Calculated properties

An osmium substitutional on indium in bixbyite In2O3 (Ia-3) (charge +3, spin 1, on the In site with 6 O at a mean 2.19 Å, about C2 symmetry, nucleus: In with 6 O at 2.10 to 2.34 Å, 3.41 Å from the atom with the most spin, mean of 2 alike) was studied in r2SCAN on HSE06 geometries, where its quadrupole coupling eQVzz/h of ¹¹⁵In equals 178 MHz and its net spin on the atom (in its Voronoi cell) equals 0.010 electrons. The complex formed by a zirconium substitutional on hafnium and an indium substitutional on hafnium in monoclinic HfO2 (P21/c) (charge 0, spin 1/2, about C1 symmetry, nucleus: In with 7 O at 2.09 to 2.49 Å, part of the defect, 2.49 Å from the atom with the most spin) was studied in r2SCAN on HSE06 geometries, where its quadrupole coupling eQVzz/h of ¹¹⁵In equals 155 MHz and its net spin on the atom (in its Voronoi cell) equals 0.001 electrons.